Simulation summary

Calculations on a Ti2Ta4Nb(010) slab (space group P-1) (12.2 Å film) with HSE06 yield a DOS near EF (about ±0.2 eV) of 0.924 states/eV per atom.
Calculations on an IrB(010) slab (space group Pnma) (7.6 Å film) with LDA yield a DOS near EF (about ±0.2 eV) of 0.247 states/eV per atom.
With r2SCAN+rVV10, we obtain for a TaNiP(010) slab (space group Pnma) (7.1 Å film) a DOS near EF (about ±0.2 eV) of 0.532 states/eV per atom.
With PBEsol, we obtain for a Co3PtNi3(0001) slab (space group P6_3/m) (10.2 Å film) a DOS near EF (about ±0.2 eV) of 1.189 states/eV per atom, a near-EF spin polarization of -76.95 % and a max. atomic spin moment ms of 1.872 μ_B.